DFT results

Within r²SCAN+rVV10, a film of tetragonal TlAlF4 (001) on orthorhombic MgTi2O5 (110) is found to have a work of separation W_sep of 0.353 J m⁻², a shortest interatomic distance across the interface of 2.45 angstrom and an interfacial dipole energy of -0.490 eV.
a film of hexagonal Ti (0001) on monoclinic La2SiO5 (100) was studied in r²SCAN+rVV10 (remark: this method failed a lab check: work of separation), where its work of separation W_sep equals 1.81 J m⁻².
P63/mmc Be(0001) on P-4m2 Si3Ge(112) [diamond structure (110)] was studied in r²SCAN+rVV10 (remark: this method failed a lab check: work of separation), where its work of separation W_sep equals 2.16 J m⁻².
Within r²SCAN+rVV10, a film of orthorhombic MgGeN2 (010) on hexagonal GaN (11-20) is found to have a work of separation W_sep of 4.06 J m⁻², a shortest interatomic distance across the interface of 1.89 angstrom and an interfacial dipole energy of -0.725 eV.
a film of orthorhombic Cu3Sn (001) on cubic SrMg (100) was studied in r²SCAN+rVV10, where its work of separation W_sep equals 2.08 J m⁻², its shortest interatomic distance across the interface equals 2.57 angstrom and its contact potential difference Φ(Cu3Sn) − Φ(SrMg) equals 1.24 eV.
Within r²SCAN+rVV10, P-3m1 Co2AlSi2(0001) on P63/m Nb3Se4(10-10) is found to have a work of separation W_sep of 1.59 J m⁻², a shortest interatomic distance across the interface of 2.51 angstrom and a contact potential difference Φ(Co2AlSi2) − Φ(Nb3Se4) of 1.59 eV.
a film of hexagonal MnTe (10-10) on cubic ZnTe (100), lattice match 3 was studied in r²SCAN+rVV10, where its work of separation W_sep equals 0.924 J m⁻², its shortest interatomic distance across the interface equals 2.59 angstrom and its interfacial dipole energy equals -0.193 eV.
Within r²SCAN+rVV10, Pm-3m Ti3AlN(110) on R-3m RbYS2(10-14) (remark: this method failed a lab check: work of separation) is found to have a work of separation W_sep of 1.82 J m⁻².
Within r²SCAN+rVV10, R-3m Th3N4(0001) on Pm-3m SrTiO3(100) is found to have a work of separation W_sep of 1.40 J m⁻², a shortest interatomic distance across the interface of 1.87 angstrom and an interfacial dipole energy of -0.586 eV.
a film of rhombohedral LaCuO2 (01-12) on cubic AlAs (100), lattice match 2 was studied in r²SCAN+rVV10, where its work of separation W_sep equals 0.958 J m⁻², its shortest interatomic distance across the interface equals 1.78 angstrom and its interfacial dipole energy equals -2.12 eV.
Within r²SCAN+rVV10, a film of orthorhombic SiSe2 (010) on monoclinic SrBiO3 (010) is found to have a work of separation W_sep of 0.300 J m⁻², a shortest interatomic distance across the interface of 3.09 angstrom and an interfacial dipole energy of -0.226 eV.
Within r²SCAN+rVV10, a film of tetragonal ThOS (001) on cubic CaS (100) is found to have a work of separation W_sep of 1.07 J m⁻², a shortest interatomic distance across the interface of 2.68 angstrom and an interfacial dipole energy of 1.38 eV.
Within r²SCAN+rVV10, a film of cubic LaSn3 (110) on ε-Cu15Si4 (110) is found to have a work of separation W_sep of 2.25 J m⁻², a shortest interatomic distance across the interface of 2.53 angstrom and a contact potential difference Φ(LaSn3) − Φ(Cu15Si4) of -1.09 eV.
Fm-3m Al(111) on Fd-3m LaRu2(111) was studied in r²SCAN+rVV10, where its work of separation W_sep equals 3.49 J m⁻², its shortest interatomic distance across the interface equals 2.46 angstrom and its contact potential difference Φ(Al) − Φ(LaRu2) equals 1.29 eV.
a film of orthorhombic Cu2SnTe3 (101) on face-centered cubic Al (111) was studied in r²SCAN+rVV10, where its work of separation W_sep equals 1.12 J m⁻², its shortest interatomic distance across the interface equals 2.54 angstrom and its contact potential difference Φ(Cu2SnTe3) − Φ(Al) equals 0.311 eV.
Within r²SCAN+rVV10, a film of face-centered cubic Pt (111) on hexagonal Li3As (0001) (remark: this method failed a lab check: work of separation) is found to have a work of separation W_sep of 1.76 J m⁻².
Within r²SCAN+rVV10, a film of cubic PtSn2 (111) on α-Ga (100) is found to have a work of separation W_sep of 1.14 J m⁻², a shortest interatomic distance across the interface of 2.72 angstrom and a contact potential difference Φ(PtSn2) − Φ(Ga) of -0.137 eV.
a film of cubic MnSe (100) on cubic Ge (100) was studied in r²SCAN+rVV10, where its work of separation W_sep equals 0.997 J m⁻², its shortest interatomic distance across the interface equals 2.63 angstrom and its interfacial dipole energy equals -0.682 eV.
a film of cubic ScNiBi (110) on tetragonal CuInS2 (110) was studied in r²SCAN+rVV10, where its work of separation W_sep equals 1.34 J m⁻², its shortest interatomic distance across the interface equals 2.26 angstrom and its interfacial dipole energy equals -0.999 eV.
a film of trigonal Ta2C (0001) on cubic Co2MnSi (111) was studied in r²SCAN+rVV10, where its work of separation W_sep equals 4.99 J m⁻², its shortest interatomic distance across the interface equals 2.30 angstrom and its contact potential difference Φ(Ta2C) − Φ(Co2MnSi) equals 1.17 eV.
P42/mnm MgF2(110) on P63/mmc MoTe2(0001), fit 2 was studied in r²SCAN+rVV10, where its work of separation W_sep equals 0.269 J m⁻², its shortest interatomic distance across the interface equals 3.13 angstrom and its interfacial dipole energy equals -0.160 eV.
a film of cubic SiGe (110) on monoclinic ZnV2O6 (001) was studied in r²SCAN+rVV10, where its work of separation W_sep equals 0.989 J m⁻², its shortest interatomic distance across the interface equals 1.70 angstrom and its interfacial dipole energy equals 0.293 eV.
a film of cubic AlP (110) on cubic pyrochlore Ca2Nb2O7 (110) was studied in r²SCAN+rVV10, where its work of separation W_sep equals 1.04 J m⁻², its shortest interatomic distance across the interface equals 1.83 angstrom and its interfacial dipole energy equals 1.56 eV.
Within r²SCAN+rVV10, a film of trigonal CaMg2As2 (0001) on cubic SrTiO3 (110) is found to have a work of separation W_sep of 0.923 J m⁻², a shortest interatomic distance across the interface of 1.96 angstrom and an interfacial dipole energy of 0.110 eV.